DFT results

| Formula | Space group | Case | Theory | Remark | γ_surf [J m⁻²] |
|---|---|---|---|---|---|
| Rb2ZrF6 | P-3m1 | (01-11) surface, ending in 2 F over F | r²SCAN | - | 0.2 |
| Zn2SeS | No. 115 | (1 1 2) facet, Zn2SeS-terminated, with Zn2SeS beneath | r²SCAN | - | 0.5 |
| Cr3C2 | Pnma | (100) surface, ending in Cr over C | r²SCAN | - | 2.6 |
| CrGeWO6 | No. 102 | (1 1 0) facet, terminated by 3 O, with Cr2Ge2W2O6 beneath | r2SCAN+U | - | 1.3 |
| laurionite-type barium hydroxide iodide | - | (1 0 0) facet, H-terminated, with Ba beneath | r2SCAN+rVV10 | - | 0.4 |
| YAg3P2S8 | No. 15 | (1 1 0) facet, AgS-terminated, with Ag and S beneath | r²SCAN | - | 0.3 |
| Cd3ZnO4 | No. 31 | (0 1 0) facet, Cd2O2-terminated, with CdZnO beneath | r²SCAN | - | 0.9 |
| SrHf4(AsO4)6 | R-3 | (0001) surface, ending in Hf over 3 O | r²SCAN | - | 1.0 |
| Fe2Co3Ni2 | No. 12 | (1 0 0) facet, Fe-terminated, with Co beneath | r²SCAN | - | 2.6 |
| BaIr2O6 | No. 162 | (0001) facet, terminated by half a layer of Ba, with 3 O beneath | r²SCAN | - | 0.7 |
| Ba2ZnN2 | No. 139 | (1 0 1) facet, Ba-terminated, with N beneath | r²SCAN | The ionisation energy lies outside the usual range, so it may be wrong | 0.6 |
| Ag2HgGeTe2S2 | C2 | (100) surface, ending in Ag over Te | r2SCAN+rVV10 | - | 0.3 |
| D019 Co3Pt | P63/mmc | (10-10) surface, ending in Pt over Co | r²SCAN | - | 2.1 |
| zinc tetracyanoplatinate (ZnPt(CN)4) | No. 132 | (1 0 2) facet, terminated by N (out of CN), with C (out of CN) and CN beneath | r²SCAN | - | 0.4 |
| KTlBr4 | No. 52 | (1 0 1) facet, K-terminated, with Br beneath | r2SCAN+rVV10 | - | 0.2 |
| Cu4Mo5O17 | No. 2 | (1 -1 0) facet, O-terminated, with Cu, O and 2 O beneath | r²SCAN | - | 0.4 |
| chalcopyrite Ga2AsP | - | (0 0 1) facet, terminated by half a layer of Ga, with AsP beneath | r²SCAN | - | 1.1 |
| K2NiZr2F12·6H2O | No. 14 | (0 0 1) facet, H-terminated, with 2 F beneath | r2SCAN+U | - | 0.4 |
| rock-salt YSb | Fm-3m | (110) surface, ending in YSb over YSb | r2SCAN+rVV10 | - | 1.3 |
| HfVO4 | No. 109 | (1 1 0) facet, O-terminated, with O and HfV beneath | r2SCAN+U | - | 1.0 |
| C24H28Nd2O26 | P-1 | (001) surface, ending in O over H and HO | r2SCAN+rVV10 | - | 0.5 |
| AuIn2 | Fm-3m | (110) surface, ending in AuIn2 over AuIn2 | r²SCAN | - | 0.7 |
| Ba2SeS | No. 166 | (10-14) facet, Ba2SeS-terminated, with Ba2SeS beneath | r2SCAN+rVV10 | - | 0.5 |
| Sc6NbO12 | No. 148 | (0001) facet, terminated by 3 O, with 3 O and 3 Sc beneath | r²SCAN | - | 0.8 |